{"formula": "antipolar orthorhombic (Pbca) ZrO2 with La on 12.5% of the cation sites and compensating vacancies on 3.12% of the O sites, with the dopants filling adjacent cation planes in turn, normal to the polar phase's a axis", "case": "Zr28La4O62 periodic cell, no epitaxial constraint, relaxed lattice", "xc": "r²SCAN+rVV10", "mean Bader charge of La [e]": 2.15, "mean Bader charge of Zr [e]": 2.68, "mean Bader charge of O [e]": -1.35}
{"formula": "HfO2, tetragonal, S.G. P42/nmc, cation sites 6.25% La and 6.25% Nb", "case": "coherent with the (001) plane of the polar phase at 0% biaxial strain, in its own most stable orientation, one SQS supercell (Hf28La2Nb2O64)", "xc": "r²SCAN+rVV10", "remark": "the tetragonal cell is distorted, and is tetragonal only on average", "mean Bader charge of La [e]": 2.16, "mean Bader charge of Hf [e]": 2.74, "mean Bader charge of Nb [e]": 2.85, "mean Bader charge of O [e]": -1.35}
{"formula": "tetragonal (P42/nmc) HfO2:La with La at a cation-site fraction of 6.25% and compensating V_O at an O-site fraction of 1.56%", "case": "coherent with the (001) plane of the polar phase at -2% biaxial strain, in its own most stable orientation, one SQS supercell (Hf30La2O63)", "xc": "r²SCAN+rVV10", "remark": "the tetragonal cell is distorted, and is tetragonal only on average", "mean Bader charge of La [e]": 2.15, "mean Bader charge of Hf [e]": 2.73, "mean Bader charge of O [e]": -1.37}
{"formula": "(La,Ti):ZrO2, tetragonal P42/nmc, 12.5% La plus 6.25% Ti cation-site substitution with compensating vacancies on 3.12% of O sites", "case": "stress-free, Zr26La4Ti2O62 SQS supercell, one configuration", "xc": "r²SCAN+rVV10", "remark": "the tetragonal cell is distorted, and is tetragonal only on average", "mean Bader charge of La [e]": 2.15, "mean Bader charge of Zr [e]": 2.69, "mean Bader charge of Ti [e]": 2.32, "mean Bader charge of O [e]": -1.34}
{"formula": "ZrO2 with the monoclinic P21/c structure, La acceptors on 6.25% of the cation sublattice, O-site vacancies (1.56%) providing charge compensation", "case": "coherent with the (001) plane of the polar phase at +2% biaxial strain, in its own most stable orientation, one SQS supercell (Zr30La2O63)", "xc": "r²SCAN+rVV10", "mean Bader charge of La [e]": 2.14, "mean Bader charge of Zr [e]": 2.68, "mean Bader charge of O [e]": -1.34}
{"formula": "tetragonal P42/nmc ZrO2 co-doped with La on 3.12% of cation sites and Cl on 1.56% of anion sites", "case": "stress-free, Zr31LaO63Cl SQS supercell, one configuration", "xc": "r²SCAN+rVV10", "remark": "the tetragonal cell is distorted, and is tetragonal only on average", "mean Bader charge of La [e]": 2.15, "mean Bader charge of Zr [e]": 2.69, "mean Bader charge of O [e]": -1.35, "mean Bader charge of Cl [e]": -0.71}
{"formula": "Hf0.5Zr0.5O2 with the monoclinic P21/c structure, La acceptors on 6.25% of the cation sublattice, O-site vacancies (1.56%) providing charge compensation", "case": "coherent with the (001) plane of the polar phase at -3% biaxial strain, in its own most stable orientation, one SQS supercell (Hf15Zr15La2O63)", "xc": "r²SCAN+rVV10", "mean Bader charge of La [e]": 2.12, "mean Bader charge of Hf [e]": 2.71, "mean Bader charge of Zr [e]": 2.67, "mean Bader charge of O [e]": -1.35}
{"formula": "lanthanum and germanium co-doped monoclinic Hf0.5Zr0.5O2 (P21/c) on 6.25% and 3.12% of cation sites respectively, with 1.56% of O sites vacant for charge compensation", "case": "stress-free, Zr15Hf14La2GeO63 SQS supercell, one configuration", "xc": "r²SCAN+rVV10", "mean Bader charge of La [e]": 2.14, "mean Bader charge of Hf [e]": 2.71, "mean Bader charge of Zr [e]": 2.68, "mean Bader charge of Ge [e]": 2.52, "mean Bader charge of O [e]": -1.35}
{"formula": "tetragonal (P42/nmc) HfO2 with La on 3.12% of the cation sites and Nb on 3.12% of the cation sites", "case": "stress-free, one quasi-random Hf30LaNbO64 cell", "xc": "r²SCAN+rVV10", "remark": "the tetragonal cell is distorted, and is tetragonal only on average", "mean Bader charge of La [e]": 2.15, "mean Bader charge of Hf [e]": 2.73, "mean Bader charge of Nb [e]": 2.84, "mean Bader charge of O [e]": -1.36}
{"formula": "HfO2 with the monoclinic P21/c structure, La acceptors on 12.5% of the cation sublattice, O-site vacancies (3.12%) providing charge compensation", "case": "coherent with the (111) plane of the polar phase at +2% biaxial strain, in its own most stable orientation, one SQS supercell (Hf28La4O62)", "xc": "r²SCAN+rVV10", "mean Bader charge of La [e]": 2.14, "mean Bader charge of Hf [e]": 2.71, "mean Bader charge of O [e]": -1.36}
{"formula": "tetragonal P42/nmc HfO2 co-doped with La on 3.12% of cation sites and F on 1.56% of anion sites", "case": "stress-free, Hf31LaO63F SQS supercell, one configuration", "xc": "r²SCAN+rVV10", "mean Bader charge of La [e]": 2.15, "mean Bader charge of Hf [e]": 2.74, "mean Bader charge of O [e]": -1.37, "mean Bader charge of F [e]": -0.81}
{"formula": "tetragonal (P42/nmc) ZrO2 with La on 6.25% of the cation sites, compensating vacancies on 1.56% of the O sites and uncompensated vacancies on 1.56% of the O sites", "case": "stress-free, one quasi-random Zr30La2O62 cell", "xc": "r²SCAN+rVV10", "mean Bader charge of La [e]": 2.15, "mean Bader charge of Zr [e]": 2.65, "mean Bader charge of O [e]": -1.35}
{"formula": "antipolar orthorhombic HfO2 (Pbca) with 6.25 cat.% La, 6.25 cat.% Gd and charge-compensating oxygen vacancies (3.12% of O sites)", "case": "stress-free, Hf28La2Gd2O62 SQS supercell, one configuration", "xc": "r²SCAN+rVV10", "mean Bader charge of La [e]": 2.15, "mean Bader charge of Hf [e]": 2.72, "mean Bader charge of Gd [e]": 2.21, "mean Bader charge of O [e]": -1.37}
{"formula": "polar orthorhombic (Pca21) Hf0.5Zr0.5O2 with La on 6.25% of the cation sites, Si on 3.12% of the cation sites and compensating vacancies on 1.56% of the O sites", "case": "stress-free, one quasi-random Zr15Hf14La2SiO63 cell", "xc": "r²SCAN+rVV10", "mean Bader charge of La [e]": 2.15, "mean Bader charge of Hf [e]": 2.73, "mean Bader charge of Zr [e]": 2.69, "mean Bader charge of Si [e]": 3.28, "mean Bader charge of O [e]": -1.37}
{"formula": "La-Nb co-doped m-HfO2 (P21/c), 12.5 cat% La and 12.5 cat% Nb", "case": "stress-free, Hf24La4Nb4O64 SQS supercell, one configuration", "xc": "r²SCAN+rVV10", "mean Bader charge of La [e]": 2.13, "mean Bader charge of Hf [e]": 2.72, "mean Bader charge of Nb [e]": 2.86, "mean Bader charge of O [e]": -1.33}
{"formula": "antipolar orthorhombic ZrO2 (Pbca) with 6.25 cat.% La, 3.12 cat.% Ge and charge-compensating oxygen vacancies (1.56% of O sites)", "case": "stress-free, Zr29La2GeO63 SQS supercell, one configuration", "xc": "r²SCAN+rVV10", "mean Bader charge of La [e]": 2.14, "mean Bader charge of Zr [e]": 2.68, "mean Bader charge of Ge [e]": 2.49, "mean Bader charge of O [e]": -1.34}
{"formula": "polar orthorhombic (Pca21) ZrO2 with La on 12.5% of the cation sites and Nb on 12.5% of the cation sites", "case": "stress-free, one quasi-random Zr24La4Nb4O64 cell", "xc": "r²SCAN+rVV10", "remark": "the polar phase is strongly distorted", "mean Bader charge of La [e]": 2.16, "mean Bader charge of Zr [e]": 2.69, "mean Bader charge of Nb [e]": 2.85, "mean Bader charge of O [e]": -1.32}
{"formula": "La-Ta co-doped m-Hf0.5Zr0.5O2 (P21/c), 6.25 cat% La and 6.25 cat% Ta", "case": "coherent with the (001) plane of the polar phase at -2% biaxial strain, in its own most stable orientation, one SQS supercell (Hf14Zr14La2Ta2O64)", "xc": "r²SCAN+rVV10", "mean Bader charge of La [e]": 2.13, "mean Bader charge of Hf [e]": 2.71, "mean Bader charge of Zr [e]": 2.68, "mean Bader charge of Ta [e]": 3.03, "mean Bader charge of O [e]": -1.34}
{"formula": "(La, F)-codoped HfO2 in the antipolar Pbca structure (12.5% cation and 6.25% anion substitution, respectively)", "case": "stress-free, Hf28La4O60F4 SQS supercell, one configuration", "xc": "r²SCAN+rVV10", "mean Bader charge of La [e]": 2.17, "mean Bader charge of Hf [e]": 2.73, "mean Bader charge of O [e]": -1.36, "mean Bader charge of F [e]": -0.81}
{"formula": "antipolar orthorhombic (Pbca) Hf0.5Zr0.5O2 with La on 12.5% of the cation sites, Ge on 6.25% of the cation sites and compensating vacancies on 3.12% of the O sites", "case": "stress-free, one quasi-random Hf13Zr13La4Ge2O62 cell", "xc": "r²SCAN+rVV10", "mean Bader charge of La [e]": 2.15, "mean Bader charge of Hf [e]": 2.72, "mean Bader charge of Zr [e]": 2.68, "mean Bader charge of Ge [e]": 2.50, "mean Bader charge of O [e]": -1.35}
{"formula": "antipolar orthorhombic ZrO2 (Pbca) with 3.12 cat.% La, 3.12 cat.% Al and charge-compensating oxygen vacancies (1.56% of O sites)", "case": "stress-free, Zr30LaAlO63 SQS supercell, one configuration", "xc": "r²SCAN+rVV10", "mean Bader charge of La [e]": 2.13, "mean Bader charge of Zr [e]": 2.68, "mean Bader charge of Al [e]": 2.59, "mean Bader charge of O [e]": -1.35}
{"formula": "AlN (wurtzite), La content 25% of all cation sites, adjacent basal planes filled in turn by La", "case": "Al36La12N48 periodic cell, no epitaxial constraint, relaxed lattice", "xc": "r²SCAN+rVV10", "mean Bader charge of La [e]": 1.61, "mean Bader charge of Al [e]": 2.49, "mean Bader charge of N [e]": -2.27}
{"formula": "La-doped monoclinic Hf0.5Zr0.5O2 (P21/c) with 6.25% of cation sites doped, charge-compensating O vacancies on 1.56% of O sites and uncompensated O vacancies on a further 3.12%", "case": "stress-free, Hf15Zr15La2O61 SQS supercell, one configuration", "xc": "r²SCAN+rVV10", "mean Bader charge of La [e]": 2.04, "mean Bader charge of Hf [e]": 2.66, "mean Bader charge of Zr [e]": 2.58, "mean Bader charge of O [e]": -1.36}